rev-vdW-DF2 predicts that atomic iodine adsorbed on the Si-terminated (10-12) surface of TaSi$_{2}$ with 7.9 preadsorbed bromine atoms per nm² (A = 1.53 nm²) (remark: the surface itself rearranges; the layer rearranges into a higher form than its reference, and a lower one may exist; an adsorbed state may be short-lived; the layer has a lower arrangement that the search missed; may include a further rebuilding of the surface) has a shortest adsorbate-to-substrate I–Si bond distance of 2.52 Å and a shortest adsorbate-to-substrate I–Ta bond distance of 2.95 Å. rev-vdW-DF2 gives I* on Si-terminated NbSi$_{2}$(10-12) pre-covered with 9.8 Si nm⁻² (A = 1.53 nm²) a shortest adsorbate-to-substrate I–Si bond distance of 2.53 Å.